DFT results

Calculations on Bi₂Ge₃Se₆ [Cm] with r²SCAN+D4 yield a heat of formation of -0.29 eV per atom.